DFT results

Compound; Symmetry; System; Theory; Remark; Result
rutile titanium dioxide; -; Ir_Ti center, charge +1, spin 1, about D2h symmetry, nucleus: Ti with 6 O at 1.88 to 2.05 Å, 3.61 Å from the atom with the most spin, mean of 4 alike; PBEsol on HSE06 geometries; not checked against measurements; quadrupole coupling constant eQV_zz/h for titanium-47 -16.7 MHz
monoclinic HfO2; P21/c; Lu on Hf's site next to Ti on Hf's site, charge 0, spin 1/2, about C1 symmetry, nucleus: Ti with 7 O at 1.82 to 2.24 Å, part of the defect, 2.08 Å from the atom with the most spin; PBEsol on HSE06 geometries; not checked against measurements; quadrupole coupling constant eQV_zz/h for titanium-47 21.0 MHz
4H-silicon carbide; -; (N_i–Ti_Si) defect complex, 4H polytype, charge 0, spin 1/2, on the quasi-cubic site of Si, about Cs symmetry, nucleus: Ti with 1 N at 1.92 Å and 4 C at 2.01 to 2.06 Å, part of the defect, 1.92 Å from the atom with the most spin; HSE06; not checked against measurements; "quadrupole coupling constant eQV_zz/h for titanium-47 -50.4 MHz; asymmetry parameter η 0.01"
periclase (magnesium oxide); -; (Ti_Mg–B_Mg) defect complex, charge +1, spin 1, about C1 symmetry, nucleus: Ti with 6 O at 2.08 to 2.25 Å, part of the defect and with the most spin; DD-PBE0 on HSE06 geometries; not checked against measurements; quadrupole coupling constant eQV_zz/h for titanium-47 -22.6 MHz